{"compound": "full-Heusler GaTiRu2", "method": "r²SCAN", "phonon energy below which half of the resistivity at 77 K lies [meV]": 18}
{"compound": "Ga2Rh3Nb", "space_group": "#123", "method": "r²SCAN", "phonon energy below which half of the resistivity at 77 K lies [meV]": 14}
{"compound": "Al4ZrC4", "space_group": "#164", "method": "r²SCAN", "phonon energy below which half of the resistivity at 77 K lies [meV]": 20}
{"compound": "AgHf", "space_group": "#129", "method": "r²SCAN", "phonon energy below which half of the resistivity at 77 K lies [meV]": 11}
{"compound": "YbMgGa4", "space_group": "P-6m2", "method": "r²SCAN", "phonon energy below which half of the resistivity at 77 K lies [meV]": 12}
{"compound": "Al2Zr5C3", "space_group": "#166", "method": "r²SCAN", "phonon energy below which half of the resistivity at 77 K lies [meV]": 10}
{"compound": "AgCu4Zr", "space_group": "#216", "method": "r²SCAN", "phonon energy below which half of the resistivity at 77 K lies [meV]": 15}
{"compound": "PdBiSe", "space_group": "#198", "method": "r²SCAN", "phonon energy below which half of the resistivity at 77 K lies [meV]": 10}
{"compound": "PtLaSi2", "space_group": "#63", "method": "PBEsol with spin–orbit coupling", "phonon energy below which half of the resistivity at 77 K lies [meV]": 14}
{"compound": "Ta2Se", "space_group": "#129", "method": "r²SCAN", "phonon energy below which half of the resistivity at 77 K lies [meV]": 10}
{"compound": "ZrGe2", "space_group": "Cmcm", "method": "r²SCAN", "phonon energy below which half of the resistivity at 77 K lies [meV]": 18}
{"compound": "Al2CoTa3C", "space_group": "#227", "method": "r²SCAN", "phonon energy below which half of the resistivity at 77 K lies [meV]": 15}
{"compound": "HfAsS", "space_group": "#71", "method": "PBEsol with spin–orbit coupling", "phonon energy below which half of the resistivity at 77 K lies [meV]": 14}
{"compound": "BiCa", "space_group": "#194", "method": "r²SCAN", "phonon energy below which half of the resistivity at 77 K lies [meV]": 5.9}
{"compound": "InTe", "space_group": "Fm-3m", "method": "r²SCAN", "phonon energy below which half of the resistivity at 77 K lies [meV]": 8.6}
{"compound": "Ba3Ge2N2", "space_group": "P21/m", "method": "r²SCAN", "phonon energy below which half of the resistivity at 77 K lies [meV]": 11}
{"compound": "PdMg2La", "space_group": "#63", "method": "r²SCAN", "phonon energy below which half of the resistivity at 77 K lies [meV]": 9.0}
{"compound": "Hf5Ge3", "space_group": "#193", "method": "PBEsol with spin–orbit coupling", "phonon energy below which half of the resistivity at 77 K lies [meV]": 12}
{"compound": "ZrHf2N2", "space_group": "#166", "method": "PBEsol with spin–orbit coupling", "phonon energy below which half of the resistivity at 77 K lies [meV]": 15}
{"compound": "YTe3", "space_group": "Cmcm", "method": "PBEsol with spin–orbit coupling", "phonon energy below which half of the resistivity at 77 K lies [meV]": 12}
{"compound": "Pd6ScSb", "space_group": "#123", "method": "r²SCAN", "phonon energy below which half of the resistivity at 77 K lies [meV]": 9.3}
{"compound": "AlPtZr", "space_group": "#189", "method": "r²SCAN", "phonon energy below which half of the resistivity at 77 K lies [meV]": 11}
{"compound": "Al2Ni6Y3", "space_group": "#229", "method": "r²SCAN", "phonon energy below which half of the resistivity at 77 K lies [meV]": 16}
{"compound": "Ga3PtCa4", "space_group": "#25", "method": "PBEsol with spin–orbit coupling", "phonon energy below which half of the resistivity at 77 K lies [meV]": 7.9}